Formula	Case	Functional	Remark	Quadrupole coupling C_Q of ⁶⁷Zn [MHz]
reduced-density amorphous InGaZnO4 (ρ = 5.24 g cm⁻³)	Zn atom (bonded to 4 O; 2.48 Å from the defect) at interstitial H (charge +1; as a hydroxyl; nearest metals Zn at 2.5 Å, Zn at 2.5 Å, In at 2.8 Å, In at 2.8 Å and Ga at 2.9 Å)	LAK on r2SCAN geometries	such values missed their lab check; a learned potential made the glass; includes a lasting rearrangement of the glass	-23.9